NaTlS2O7 [P-1]
functional: r2SCAN meta-GGA
calculated band gap: 5.46 eV

Cu5ZnGaAl2 [Cmc21]
functional: r2SCAN meta-GGA
states at the Fermi level per eV per atom of its element (Cu 3d): 0.086
states at the Fermi level per eV per atom of its element (Zn 3d): 0.009
states at the Fermi level per eV per atom of its element (Ga 4s): 0.13
states at the Fermi level per eV per atom of its element (Ga 4p): 0.37
states at the Fermi level per eV per atom of its element (Al 3p): 0.33

Y2SnAs [R-3m]
functional: r2SCAN+rVV10
quadrupole coupling size (As): 0.825 MHz
highest NQR line (As): 0.413 MHz

Sc5CoRh4 [P4/mmm]
functional: r2SCAN meta-GGA
volume: 16.3 Å³ per atom

PtSnSe4 [C2/m]
functional: r2SCAN+rVV10
mean Bader charge (Pt): 0.19 e
mean Bader charge (Sn): 1.34 e
mean Bader charge (Se): -0.38 e

AgInGeS3 [Cmcm]
functional: r2SCAN meta-GGA
mean Bader charge (Ag): 0.35 e
mean Bader charge (In): 1.44 e
mean Bader charge (Ge): 0.86 e
mean Bader charge (S): -0.88 e

Y8RhAg2 [C2/m]
functional: r2SCAN meta-GGA
net moment: 0.09 μB per atom

Rb3Ag2UCl9 [C2/m]
functional: r2SCAN+U shifted to the HSE06 gap
refractive index at long wavelengths: 1.77
electronic permittivity: 3.14
refractive index at 589 nm: 1.92
birefringence at long wavelengths: 0.043
birefringence at 589 nm: 0.136
onset of direct absorption at 1 per μm: 2.19 eV